First-principles data

We ran RPBE//r²SCAN+rVV10 on the reaction O-SiMe2(NMe2)* + H2 → O-SiHMe2* + HNMe2 (co-reactant's ligand exchange; following O-H* + SiMe2(NMe2)2 → O-SiMe2(NMe2)* + HNMe2; the grafted Si is bonded to one O of the surface) on SiO2(101) surface (α-cristobalite) bearing 4.9 OH/nm² as single silanols (1.63 nm² simulation cell) (remark: r2SCAN+rVV10 missed its lab check on barriers) and found that its activation barrier relative to the adsorbed state is 2.11 eV, its transition state energy with respect to the isolated reactants is 2.13 eV and its reverse activation barrier measured from the adsorbed final state is 1.61 eV.